AM05 gives the (110) surface of HfNi2Ga (space group Fm-3m) (4.2 Å film) a workfunction of 3.62 eV.

PBEsol predicts that the AuGa₃Hf₃ (001) surface (space group C2/m, monoclinic) (thickness t = 12.5 Å) has a workfunction of 4.19 eV.

HSE06 predicts that a (0001)-oriented slab of Co₃Nb (approximately 14 Å thick, with Cu on the outermost Co sites) (remark: doubtful) has a workfunction of 4.82 eV.

HSE06 predicts that the GePt₂Si₂ (010) surface (space group P2₁/m, monoclinic) (thickness t = 7.2 Å) has a workfunction of 4.66 eV.

PBEsol gives the (010) surface of FeNi5 (space group Cmmm) (15.6 Å film) a workfunction of 4.88 eV.

HSE06 gives a (100)-oriented slab of CaGa₃Zn (approximately 8 Å thick, with Sr on the outermost Ca sites) a workfunction of 3.78 eV.

WC gives the MnRhTe (110) surface (space group F4̄3m, cubic) (thickness t = 6.4 Å) a workfunction of 4.19 eV.

HISS gives the Ga₂OTi₆ (111) surface (space group Fm3̄m, cubic) (thickness t = 4.6 Å) a workfunction of 4.75 eV.

SG4 gives the OSc₃ (101̄0) surface (space group R3̄c, rhombohedral) (thickness t = 8.1 Å) a workfunction of 2.96 eV.

PBEsol predicts that the LiRuSiTa (110) surface (space group F4̄3m, cubic) (thickness t = 14.8 Å) has a workfunction of 3.70 eV.

HSE06 predicts that the (110) surface of Ba4SrAu (space group P21/m) (10.6 Å film) has a workfunction of 2.39 eV.

PBEsol predicts that the BaNi₃P₂ (100) surface (space group C2/m, monoclinic) (thickness t = 19.8 Å) has a workfunction of 3.33 eV.

HSE06 gives a (110)-oriented slab of CoGaMnPt (~8 Å thick) a workfunction of 4.70 eV.

r2SCAN predicts that the HfN₄Nb₂Zr (112̄0) surface (space group P3m1, trigonal) (thickness t = 7.6 Å) has a workfunction of 3.89 eV.

r2SCAN gives the Ca₄IrPt (001) surface (space group C2/c, monoclinic) (thickness t = 7.8 Å) a workfunction of 2.96 eV.

r2SCAN predicts that the FeGaMnV (110) surface (space group F4̄3m, cubic) (thickness t = 4.0 Å) (remark: doubtful) has a workfunction of 4.38 eV.

r2SCAN+SOC gives the Mo₃Ti (110) surface (space group Fm3̄m, cubic) (thickness t = 6.6 Å) a workfunction of 4.63 eV.

MS-PBEl gives the Mo₂W₃ (0001) surface (space group R3̄m, rhombohedral) (thickness t = 9.1 Å) a workfunction of 4.01 eV.

HSE06 predicts that the BiN₂SnTi₄ (112̄0) surface (space group P6̄m2, hexagonal) (thickness t = 6.4 Å) has a workfunction of 3.76 eV.

WC gives the (001) surface of bct Sn (space group I4/mmm) (21.9 Å film) a workfunction of 4.00 eV. Experimentally, Sn (I41/amd) has a work function of 4.38 eV (clean surface in vacuum).

PBEsol predicts that the Ge₆TaZr₂ (001) surface (space group C222, orthorhombic) (thickness t = 13.9 Å) has a workfunction of 3.71 eV.

BLYP gives the Ag₂MgSe₄Te (110) surface (space group Imma, orthorhombic) (thickness t = 8.3 Å) a workfunction of 4.40 eV.

PBEsol gives the B₂U (101̄1) surface (space group P6/mmm, hexagonal) (thickness t = 11.0 Å) a workfunction of 3.36 eV. In experiments on B2U (P6/mmm), the work function is 3.3 eV (extrapolated to 0 K from linear high-temperature dependence).

r2SCAN gives the Ag₂Pd₃Sn (010) surface (space group Cmmm, orthorhombic) (thickness t = 6.1 Å) a workfunction of 4.35 eV.